{"formula": "O interstitial near the amorphous Al2O3/amorphous SiO2 interface", "case": "d = 2.0 Å from interface 1 into a-Al2O3, bonding: 3 Al (q = +2), 4 Al (q = -2)", "xc": "r²SCAN", "remark": "one site in one model; a metastable level in HSE06; the glass itself may hold the carrier; includes a wider rearrangement of the stack; the defect moves or rebonds away from this site; not converged with the cell's size; the same calculation in HSE06 missed its lab check", "E(+1/0) − EV, with EV of amorphous Al2O3 [eV]": 0.37, "E(0/-1) − EV, with EV of amorphous Al2O3 [eV]": 0.56}